DFT results

HSE06+D3(BJ) run on La2PbI2 (P-3m1), neutral Pb-on-La antisite, 35-atom cell, from the pure elements (remark: doubtful: it includes the strain energy of another functional's geometry) finished: formation energy = 2.80 eV
r²SCAN run on cubic MnRu₂As (#225), neutral Ru-on-Mn antisite defect, 32-site supercell finished: mean outward shift of the defect site's first shell of neighbours = -0.024 Å, largest shift of a host atom = 0.024 Å
rSCAN run on trigonal NaAcFeH₆ (#156), neutral vacant H site (site 1 of 2), 27-site supercell finished: net spin moment of the cell = 0.999 μB, largest spin moment on one atom = 0.614 μB
r²SCAN run on Ti2B3 (C2/c), Al substituting for B (site 3 of 3), 1 in 30 finished: density of states within about 0.4 eV of the Fermi level = 0.304 states/eV per atom
MACE-MPA-0 (machine-learned potential) run on hexagonal BaGaAl (#187) finished: bulk modulus = 35 GPa
HSE06 run on rhombohedral Be₁₇Hf₂ (#166), Ta dopant on a Hf site, 1/4 substitution finished: substitution energy = 0.40 eV
HSE06 run on rhombohedral Sc₇NiBr₁₂ (#148), neutral vacant Sc site (next to 5 Br and 1 Ni), 40-site supercell (remark: doubtful) finished: calculated widest gap near the Fermi level = 0.422 eV, calculated gap between filled and empty levels = 0.422 eV
PBEsol run on tetragonal V₈Au(101) surface (#139), 11.6 Å thick film finished: surface energy = 2.76 J/m2